Simulation summary

We ran RPBE//r2SCAN+rVV10 on GaN(0001) after 1.9 HF per nm² adsorb on a surface having three Ga–OH and one Ga–H₂O per four top-layer Ga atoms (1.05 nm² supercell) (remark: a rebuilt layer, which a real surface needn't reach; the polar slab has an unscreened field; the starting surface has a lower form) and found that its change in the vacuum level from the unmodified surface, with potentials aligned deep in the slab is 0.16 eV.

When the reaction Zr(CH3O)(MeCp)2* → Zr(MeCp)2* + CH3O* on Si-terminated ZrSi2(021) (axes c < a < b) is calculated with r2SCAN+rVV10//rev-vdW-DF2 (remark: the same calculation in rev-vdW-DF2 missed its lab check; the barrier may be far too high, as the top wasn't joined to the reactant; no saddle, as the path falls straight to the products), the top of the proposed energy profile, referenced to the adsorbed reactant is 0.95 eV.

When an O atom (bonded to 4 Zn at 1.91 to 1.98 Å) in amorphous In-Ga-Zn-O (In:Ga:Zn = 5:1:6) (quenched structure 5, no defects) is calculated with HSE06 on r2SCAN geometries (remark: such values missed their lab check; a learned potential made the glass), the ¹⁷O C_Q is 0.50 MHz.

We ran r2SCAN ΔSCF on HSE06 geometries on an O atom (bonded to 2 Si at 1.61 to 1.64 Å with an angle of 124°; 2.4 Å into the amorphous SiO2 from the SiO2/HfO2 interface nearest the channel's lower face) in a stack of HfO₂/SiO₂/strained-Si₀.₅Ge₀.₅(001) stack (Si in-plane lattice parameter) (remark: atoms' shifts narrowly missed their lab check; one small model of the interface; the alloy is an ordered stand-in) and found that its O 1s binding energy shift with respect to the average peak position within the amorphous SiO₂ on the upper surface of the channel is -0.30 eV.

We ran HSE06 on r2SCAN geometries on an O atom (bonded to 4 Zn; 4.00 Å from the defect) at interstitial H (charge +1; as a hydroxyl; nearest metals Zn at 2.4 Å, Zn at 2.6 Å, Zn at 3.1 Å, Ga at 3.1 Å and Zn at 3.1 Å) in a-Ga-Zn-O (cation ratio Ga:Zn = 1:5) (remark: such values missed their lab check; a learned potential made the glass) and found that its ¹⁷O C_Q is 2.10 MHz.

We ran RPBE//rev-vdW-DF2 on the reaction CH3CH2I* → C2H5* + I* on Ru(0001) precovered with 1.3 cod per nm² (1.59 nm² cell, cod: 1,5-cyclooctadiene) (remark: further bonds break past the saddle) and found that its Ea from the adsorbed reactant is 0.17 eV and its Ea of the reverse step, with the products adsorbed apart as the reference is 1.36 eV.

When SiO₂ etching by aqueous OH⁻ plus N(CH₃)₄⁺ (cluster Si(OSiH₃)(OH)F-OSiH₃, Si-O bond broken) (associative reaction path, 1 M etchant as a preformed complex, 3 added explicit waters) is calculated with PBE0-D3(BJ)/SMD//B3LYP-D4 (remark: this method missed its lab check), the maximum Gibbs energy rise from the reactants or any minimum to a later transition state at 25 °C is 61.9 kJ/mol and the log10 of the Eyring rate constant per bond (s⁻¹) at 25 °C and 1 M preassociated etchant is 2.0.

We ran r2SCAN on HSE06 geometries on a tin–titanium defect pair (SnHf–TiHf) in m-hafnium(IV) oxide (charge -1, spin 1/2, about C1 symmetry, nucleus: O with 1 Ti at 2.02 Å and 2 Hf at 2.03 to 2.09 Å, 2.02 Å from the atom with the most spin) and found that its nuclear quadrupole coupling constant of ¹⁷O is -1.03 MHz and its atomic spin population (Voronoi partitioning) is 0.010 electrons.

We ran RPBE ΔSCF on r2SCAN+rVV10 geometries on a C atom (in C2H5; bonded to 3 H and C; one of 2 alike) of reacted GaEt3 (split into C2H5Ga (on Pt) and 2 × C2H5 (on Pt)) on bare (111)-oriented platinum surface (at a coverage of 0.94/nm²) (remark: not checked against measurements; other products may be lower) and found that its ΔBE (C 1s, adsorbate-free surface WF added) vs. C bonded to 3 H and C in TEGa gas is -1.01 eV.

We ran LAK on r2SCAN geometries on an In atom (bonded to 4 O; to 5 O without the defect; 2.37 Å from the defect) at an O vacancy (charge +2; the missing O was bonded to 4 In and 1 Zn; nearest metals Zn at 2.3 Å, In at 2.4 Å, In at 2.4 Å, In at 2.5 Å and In at 2.8 Å) in a-In-Zn-O (cation ratio In:Zn = 2:1) (remark: such values missed their lab check, which had only other elements; a learned potential made the glass; includes a lasting rearrangement of the glass; the sign means little, as η is near 1) and found that its C_Q(¹¹⁵In) is 270 MHz.

When reacted GaMe3 (split into C2H6Ga (on Al and F) and CH3 (on Al)) on AlN(0001), with three F for every four top Al atoms (coverage 1.00 per nm²) is calculated with r2SCAN on r2SCAN+rVV10 geometries (remark: the slab has an unscreened polarization field; other products may be lower), the vacuum level (VL) shift due to the adsorbate, referenced to the adsorbate-free surface is 0.00 eV.

When the recoil ejection of SiBr from the surface of hydrogen-terminated silicon (100)-(2×1) with singly capped dimer atoms and 6.8 × 10¹⁴ cm⁻² of bromine in place of hydrogen (single 16.44 eV recoil event, entire SiBr fragment knocked perpendicularly away from the surface, initially held by 3 Si–Si bonds with its Si atom 2.10 Å lower than the highest atom, lateral cell area 1.18 nm², 0 K) is calculated with r2SCAN molecular dynamics, the potential energy change at 9.62 fs is 0.92 eV, the potential energy change at 19.75 fs is 2.69 eV, the potential energy change at 30.22 fs is 4.42 eV, the potential energy change at 43.05 fs is 5.61 eV, the potential energy change at 54.62 fs is 6.50 eV and the potential energy change at 66.84 fs is 7.49 eV.

We ran PBEsol on r2SCAN+rVV10 geometries on a shorted FeCAP made of (001)-oriented Pca21 Hf₀.₅Zr₀.₅O₂ and (111)-oriented, titanium-terminated TiN electrodes (8 cation planes thick, ordered alloy, rock-salt TiN strained to fit the film, single domain, polarization counted from cubic fluorite, with Ga in place of all the outermost cations and 1/2 O removed for each outermost cation at its top interface, polarized toward the top interface) (remark: the same calculation in HSE06 missed its lab check; an interface reacted) and found that its electron injection barrier at the electrode from which the polarization points away is 0.83 eV, its EC − EF at the interface that the polarisation points towards is 1.40 eV, its hole Schottky barrier height with polarization pointing away from the interface is 3.22 eV and its p-type Schottky barrier with polarisation pointing towards the interface is 2.65 eV.

When α-quartz SiO2(10-10) with 7.6 vicinal silanols per nm², after adsorbing 6.1 HCl per nm² (1.31 nm² supercell) is calculated with r2SCAN+rVV10, the change in the vacuum level from the unmodified surface, with potentials aligned deep in the slab is 0.72 eV.

We ran r²SCAN on a Ga atom (neighbours O at 1.82, 1.82, 1.86 and 1.88 Å; nearest metal In at 2.95 Å) in amorphous In-Ga-Zn-O (In:Ga:Zn = 1:1:2) (quenched structure 7, no defects) (remark: not checked against measurements; a learned potential made the glass) and found that its initial-state gallium 1s core-electron binding energy minus its mean value in the film without defects is -0.14 eV.

When substitutional Ge at a site 2.2 Å below the Ti(0001) surface is calculated with rev-vdW-DF2 (remark: this method missed its lab check on pure metals; magnetic, but relaxed without spin), the substitution energy E_sub (Ge on the Ti site, elemental solid reference states) is -1.34 eV and the ΔE_seg (this site minus the equivalent site at 4.5 Å depth) is 0.29 eV.

When interstitial H in non-crystalline Sn-Zn oxide of metal ratio Sn:Zn = 1:1 (averaged across sites) is calculated with HSE06 (remark: a learned potential made the glass; not checked against measurements; the RPA puts such levels lower in energy; some of its traps are shallow in r2SCAN, and may ionise in a larger cell), the (1-/1+) level's depth below the conduction band minimum is -0.68 eV and the +1/-1 defect level depth below the conduction band edge (positive = below EC), after any hop to a lower-energy site in each charge state is -0.67 eV.

We ran LAK ΔSCF on r2SCAN geometries on a Ga atom (neighbours O at 1.83, 1.84, 1.87 and 1.92 Å; nearest metal In at 3.09 Å; 3.19 Å from the defect) at an O vacancy (charge +2; the missing O was bonded to 1 In, 2 Ga and 1 Zn; nearest metals In at 2.2 Å, Ga at 2.3 Å, Ga at 2.3 Å, Zn at 2.4 Å and Ga at 3.2 Å) in amorphous In-Ga-Zn-O (In:Ga:Zn = 1:2:1) (remark: not checked against measurements; a learned potential made the glass; includes a lasting rearrangement of the glass; without the cell's charged background, about 0.2 eV higher per unit of positive charge) and found that its Ga 2p binding energy relative to the average for gallium in the defect-free film is 0.62 eV.

We ran ωB97M-V/SMD//B3LYP-D4 on the aqueous oxidation of the Si-Ge bond of Si(OH)2-Ge on an edge of a ten-atom cage cut from silicon and capped with H, as on a (100) face, with Si elsewhere (a cluster model of SiGe) by peracetic acid (3 further explicit waters, etchant at 1 mol/L, multistep oxidation) (remark: this method missed its lab check; the change with temperature is unreliable; ωB97M-V's barriers for Ge and SiGe are far above those from measured etch rates) and found that its maximum Gibbs energy rise from the reactants or any minimum to a later transition state at 80 °C is 83.5 kJ/mol and its lg(k/s⁻¹) per bond from Eyring theory at 80 °C and c(etchant) = 1 mol/L is 0.5.

When NH₂NH on Me-amd-precovered Ir(111) (2.5 Me-amd/nm²) (1.61 nm² cell, Me-amd: N,N'-dimethylacetamidinate) is calculated with optB88-vdW//rev-vdW-DF2 (remark: the same calculation in rev-vdW-DF2 missed its lab check on clean surfaces), the ΔEf [NH₃(g)/H₂(g) reference] is 0.94 eV.

We ran r²SCAN on an O atom (bonded to 2 Ga and 1 Zn; 3.29 Å from the defect) at an O vacancy (charge +2; the missing O was bonded to 1 Ga and 3 Zn; nearest metals Zn at 2.3 Å, Zn at 2.8 Å, Zn at 3.3 Å, Zn at 3.3 Å and Zn at 3.6 Å) in a-Ga-Zn-O (cation ratio Ga:Zn = 1:2) (remark: not checked against measurements; a learned potential made the glass; includes a lasting rearrangement of the glass; without the cell's charged background, about 0.2 eV higher per unit of positive charge; with the core hole its sign may differ) and found that its initial-state oxygen 1s core-electron binding energy minus its mean value in the film without defects is -0.17 eV and its initial-state O 1s core-level binding energy shift relative to the same atom in the defect-free structure is -0.20 eV.

When the etch step (*Ge)2(*GeH)Si(OH) + HF(g) → (*Ge)(*GeH)SiF(OH) + *GeH (HF breaking the Si-Ge back bond) on Si₀.₅Ge₀.₅(100) surface with OH on the Si atom and H on the Ge atom of every dimer, on alternating sides of the dimer row (site: Si, initial bonds: O 1.66 Å, Ge 2.38 Å, Ge 2.39 Å, Ge 2.46 Å, bond broken: 2.38 Å, cell area: 1.22 nm²) is calculated with r2SCAN+rVV10 (remark: this method missed its lab check on barriers; one random arrangement of the alloy), the Ea (from the adsorbed state) is 1.73 eV, the E(TS) − E(separated reactants) is 1.03 eV and the reverse barrier is 1.76 eV.

We ran r2SCAN+rVV10//rev-vdW-DF2 on the reaction RhH(PF3)4* → Rh(PF3)4* + H* on Rh(111) precovered with 7.6 O per nm² (1.57 nm² cell) (remark: the same calculation in rev-vdW-DF2 missed its lab check on clean surfaces' barriers; the layer has a lower arrangement that the search missed; the search may have missed a lower arrangement of the layer; the slab's lower magnetic state isn't used) and found that its apparent activation barrier, referenced to the gas-phase reactant is -0.14 eV.

We ran ωB97X-D3(BJ) on the transition state of the gas-phase ligand exchange Ni(CH2CHCH2)Cp + SiF4 → NiCpF + SiF3CH2CHCH2 (triplet path, step 1 of 2) and found that its abs(ν_imag) is 177 1/cm, its sum of Hirshfeld atomic charges Σq over the fragment from reactant 1 is 0.16 e and its sum of atomic spin populations over the first reactant is 1.96.